When WC-type niobium mononitride is calculated with MN12-SX, the electronic DOS in a window of about ±0.2 eV centered on the Fermi energy is 0.025 states/eV per atom.

We ran DFT-HSE06 on Na2LiAlI4 (I4/mmm) and found that its crystal density is 3.677 g/cm³, its average nearest-neighbour interatomic distance is 3.101 Å, its unit-cell edge length a is 6.460 Å, its lattice parameter c is 12.71 Å and its ⟨dNN⟩ (Al site, 6-fold coordination) is 3.288 Å.